Computed values

ordered Hf₀.₈Zr₀.₂C(001) surface (I4/m), slab thickness = 9.2 Å
functional: HSE
remark: doubtful
work function: 3.98 eV

CrB-type strontium monogermanide(001) surface, slab thickness = 10.3 Å
functional: GGA-PBEsol
work function: 3.05 eV

Sc-Pd-Cu compound Sc₂PdCu₂ (P4/mbm), (100) face, slab thickness = 13.7 Å
functional: GGA-PBEsol
work function: 3.20 eV

Ti-Ir compound Ti₄Ir₃ (P6₃/m), (101̄0) face, slab thickness = 12.9 Å
functional: HSE12s
work function: 3.73 eV